First-principles data

At the r2SCAN molecular dynamics level, one impact of a neutral 25 eV Ne atom on pristine monoclinic HfO2(-111) (incident along the normal, aimed at a point 0.1 Å from the highest Hf atom, on a line that passes 1.69 Å from O at the top and 0.10 Å from Hf 0.9 Å below the top, slab at 0 K, depths below the host's highest atom, negative above it) (remark: one trajectory, not a mean) shows a distance from the projectile to its nearest atom (at 0.8 fs) of 3.46 Å, a distance from the projectile to its nearest atom (at 5 fs) of 2.91 Å, a distance from the projectile to its nearest atom (at 9.2 fs) of 2.41 Å, a distance from the projectile to its nearest atom (at 13.5 fs) of 1.97 Å, a distance from the projectile to its nearest atom (at 19.2 fs) of 1.32 Å and a distance from the projectile to its nearest atom (at 20 fs) of 1.31 Å.
According to rev-vdW-DF2, the band of the bend of OH bonded to Si (mixed with the Si-O stretch of OH bonded to Si; motion of the slab's own bonds; 4 modes per cell) at the reacting site before the step O-H* + SiMe2(NMe2)2 → O-SiMe(NMe2)2* + CH4 on α-cristobalite SiO2(101) with 4.9 single silanols per nm² (1.6 nm² cell) (remark: such values missed their lab check in r2SCAN+rVV10) has a harmonic wavenumber (intensity-weighted mean) of 954 cm-1.